Calculated properties

With harmonic transition-state theory on RPBE//rev-vdW-DF2, we obtain for the reaction MoO2(acac)* → MoO(acac)* + O* on Mo(111) (acac: acetylacetonate) a 200 °C forward rate constant, log10(k/s⁻¹) of 5.9, a 300 °C forward rate constant, log10(k/s⁻¹) of 7.1, a 400 °C forward rate constant, log10(k/s⁻¹) of 8.0 and a log10(k_rev/s⁻¹) at 300 °C, per site at unit coverages of 6.6.

Calculations on Ir(C2H5)Cl2(a) → Ir(C2H4)Cl2(a) + H(a) on the Ir(111) facet with harmonic transition-state theory on r2SCAN+rVV10//rev-vdW-DF2 (remark: the same calculation in rev-vdW-DF2 missed its lab check on barriers; further bonds break past the saddle) yield a 200 °C forward rate constant, log10(k/s⁻¹) of 13.0, a 300 °C forward rate constant, log10(k/s⁻¹) of 13.1, a 400 °C forward rate constant, log10(k/s⁻¹) of 13.1 and a log10(k_rev/s⁻¹) at 300 °C, per site at unit coverages of 9.2.

With harmonic transition-state theory on RPBE//rev-vdW-DF2, we obtain for the transfer of an acetylacetonate ligand from Ru(acac)(CO)* to the Ru(10-11) surface, leaving Ru(CO)* (acac: acetylacetonate) (remark: the barrier may be too low, as DFT didn't follow the whole path) a 200 °C forward rate constant, log10(k/s⁻¹) of 5.1, a 300 °C forward rate constant, log10(k/s⁻¹) of 6.5, a 400 °C forward rate constant, log10(k/s⁻¹) of 7.5 and a log10(k_rev/s⁻¹) at 300 °C, per site at unit coverages of 6.7.

Calculations on the reaction cyclo[CCHCHCHCHCH]* → cyclo[CCCHCHCHCH]* + H* on Al-terminated RuAl(100) with harmonic transition-state theory on rev-vdW-DF2 (remark: this method missed its lab check on barriers) yield a 200 °C forward rate constant, log10(k/s⁻¹) of 0.8, a 300 °C forward rate constant, log10(k/s⁻¹) of 2.8, a 400 °C forward rate constant, log10(k/s⁻¹) of 4.3 and a log10(k_rev/s⁻¹) at 300 °C, per site at unit coverages of 4.9.

With harmonic transition-state theory on optB88-vdW//rev-vdW-DF2, we obtain for the reaction BH2OC(CH3)(CHC(CH3)(O))* → BHOC(CH3)(CHC(CH3)(O))* + H* on Rh(211) (remark: the same calculation in rev-vdW-DF2 missed its lab check on barriers) a 200 °C forward rate constant, log10(k/s⁻¹) of 10.8, a 300 °C forward rate constant, log10(k/s⁻¹) of 11.3, a 400 °C forward rate constant, log10(k/s⁻¹) of 11.6 and a log10 of the reaction probability per gas-surface collision at 300 °C of 0.0.

Calculations on the reaction SiO* → O* + Si* on Ru/Si-terminated CsCl-type RuSi(110) with harmonic transition-state theory on optB88-vdW//rev-vdW-DF2 (remark: the same calculation in rev-vdW-DF2 missed its lab check on barriers; a pose that displaces a surface atom is lower) yield a 200 °C forward rate constant, log10(k/s⁻¹) of 3.5, a 300 °C forward rate constant, log10(k/s⁻¹) of 4.9 and a 400 °C forward rate constant, log10(k/s⁻¹) of 6.0.

With harmonic transition-state theory on rev-vdW-DF2, we obtain for SiClF2* dissociation to SiClF* and F* on Mo/Si-terminated t-MoSi2(110) (remark: this method missed its lab check on barriers) a 200 °C forward rate constant, log10(k/s⁻¹) of 3.7, a 300 °C forward rate constant, log10(k/s⁻¹) of 5.3, a 400 °C forward rate constant, log10(k/s⁻¹) of 6.4 and a log10(k_rev/s⁻¹) at 300 °C, per site at unit coverages of 11.4.

With harmonic transition-state theory on optB88-vdW//rev-vdW-DF2, we obtain for Mo(OH)Cl4(ad) → MoOCl4(ad) + H(ad) on β-Mo2N(001) (Mo/N-terminated) (remark: the same calculation in rev-vdW-DF2 missed its lab check on barriers) a 200 °C forward rate constant, log10(k/s⁻¹) of 2.5, a 300 °C forward rate constant, log10(k/s⁻¹) of 4.3, a 400 °C forward rate constant, log10(k/s⁻¹) of 5.7 and a log10(k_rev/s⁻¹) at 300 °C, per site at unit coverages of -0.7.